Simulation summary

Calculations on a free-standing (101) film of 8 cation layers cut from polar orthorhombic (Pca21) HfO2 (polar axis c, with 4 H2O taken up on each face per 36 Å² cell) with r2SCAN+rVV10 (remark: not checked against measurements; it may have no barrier to the lower form; only metastable) yield a layer-resolved ECoN, cation layer 1 from the positive (P+) polar surface of 6.5, a layer-resolved ECoN, cation layer 2 from the positive (P+) polar surface of 6.5, a layer-resolved ECoN, cation layer 3 from the positive (P+) polar surface of 6.6, a layer-resolved ECoN, cation layer 4 from the positive (P+) polar surface of 6.5, a layer-resolved ECoN, cation layer 5 from the positive (P+) polar surface of 6.6 and a layer-resolved ECoN, cation layer 6 from the positive (P+) polar surface of 6.4.